LDA run on Na2CuAs (space group Cmcm, orthorhombic), uniaxial [001] strain of +2% finished: elastic strain energy = 1.400 meV atom⁻¹, uniaxial stress σ (positive in tension) = 1.116 GPa
BLYP run on RbRhS2 (space group R-3m, rhombohedral) finished: computed direct band gap = 1.254 eV
PET-MAD-S 1.6 (machine-learned potential) run on Nb5In3 (space group Cmmm) finished: softest optical mode frequency at q = 0 (negative if unstable) = 103.7 cm^-1
r²SCAN+rVV10 run on YCd2BiO6 (space group R3, rhombohedral) finished: hole conductivity effective mass (directional harmonic mean) = 3.489 m_e